hexagonal O4PTl3(10-10) surface [P63, No. 173], top layer Tl, then O, from the bulk band edges; r2SCAN; ionization energy: 5.23 eV
orthorhombic MgSe2Zn(100) surface [Pmn21, No. 31], top layer MgSe2Zn, then MgSe2Zn, from the bulk band edges; HSE06; ionization energy: 6.52 eV
aeschynite-type CrO6WY(100) surface, top layer half a layer of O, then half a layer of O, WO, Cr, O, Y, 2 O, 2 O, Y, O, Cr, WO, 2 O, 2 O and WO, from the bulk band edges; r²SCAN+U; ionization energy: 7.50 eV
TlNdP2S7 [P21/c], (100) surface, ending in Tl over 2 S, from the bulk band edges; HSE06 (remark: 4f levels left out); ionization energy: 6.42 eV
trigonal Nd2S2Te(01-11) surface [P-3m1, No. 164], top layer S, then Nd, from the bulk band edges; HSE06 (remark: 4f levels left out); ionization energy: 5.68 eV
tetragonal I6Rb2Te(100) surface, top layer I, then I and Rb2TeI2, from the bulk band edges; HSE06; ionization energy: 6.38 eV
Nd2Pt2O7 [Fd-3m], (100) surface, ending in half a plane of Nd2Pt2 over O, from the bulk band edges; r2SCAN (remark: 4f levels left out); ionization energy: 3.64 eV
trigonal CsK2O8P2Sc(01-11) surface [P-3m1, No. 164], top layer half a layer of CsO2, then K, from the bulk band edges; r2SCAN; ionization energy: 5.65 eV